Simulation summary

crystal; space group; case; theory; remark; result; experiment
AlIn₇PAs₇; Pmm2; -; hybrid DFT (HSE06); -; "computed largest energy gap near the Fermi level 0.754 eV; computed HOMO-LUMO gap 0.754 eV"; -
AgRbF₂; R-3m; neutral rubidium on the silver site (Rb(Ag)), simulation box of 28 atoms; AM05; -; "computed largest energy gap near the Fermi level 3.003 eV; computed HOMO-LUMO gap 3.003 eV"; -
wurtzstannite ZnCu₂SiSe₄; -; chlorine dopant on a selenium site (Cl(Se)) (site 3 of 3), 1/16 substitution; hybrid DFT (HSE06); -; "computed largest energy gap near the Fermi level 1.552 eV; computed HOMO-LUMO gap 0.000 eV"; undoped ZnCu2SiSe4 (wurtz-stannite, Pmn21): band gap 2.15 eV (indirect, E perpendicular to c, extrapolated to 0 K)
Hg2OCl; C2/c; neutral Hg vacancy (5-fold site), 32-atom cell; DFT (LDA); -; "computed largest energy gap near the Fermi level 0.967 eV; computed HOMO-LUMO gap 0.967 eV"; -
AgYTe₂O₈; I-4; selenium dopant on a tellurium site (Se(Te)) (site 1 of 2), 1/8 substitution; DFT (r2SCAN); -; "computed largest energy gap near the Fermi level 0.987 eV; computed HOMO-LUMO gap 0.987 eV"; -
Ga5Al2N7; Imm2; O substituting for N (site 2 of 4), 14.3% O; hybrid DFT (HSE06); -; "computed largest energy gap near the Fermi level 2.130 eV; computed HOMO-LUMO gap 0.000 eV"; -
La₂Se₃; P2₁/m; neutral selenium vacancy (V(Se)) (4-fold site), simulation box of 30 atoms; DFT (LDA); -; "computed largest energy gap near the Fermi level 0.643 eV; computed HOMO-LUMO gap 0.000 eV"; undoped La2Se3 (I-43d): band gap 2.3 eV
NpNa₅O₆; C2/m; neutral oxygen vacancy (V(O)) (site 2 of 2), simulation box of 36 atoms; HLE17; doubtful; computed largest energy gap near the Fermi level 0.820 eV; -